First-principles data

According to r2SCAN shifted to the HSE06 gap, durangite (NaAl(AsO4)F) has a direct optical absorption onset E_onset at 1 μm⁻¹ of 6.86 eV, a computed absorption edge offset above Eg of 0.85 eV, a direct optical absorption onset E_onset at 10 μm⁻¹ of 7.20 eV, a coefficient of direct absorption for 589 nm light of 0.00 per μm and a η_max of an ideal 0.5 μm thick solar cell (direct transitions only) of 0.0 %.

According to r2SCAN shifted to the HSE06 gap, As1 Cs1 O6 W1 (space group Ima2, orthorhombic) has a direct optical absorption onset E_onset at 1 μm⁻¹ of 4.09 eV, a computed absorption edge offset above Eg of 0.27 eV, a direct optical absorption onset E_onset at 10 μm⁻¹ of 4.35 eV, a coefficient of direct absorption for 589 nm light of 0.00 per μm and a η_max of an ideal 0.5 μm thick solar cell (direct transitions only) of 0.0 %.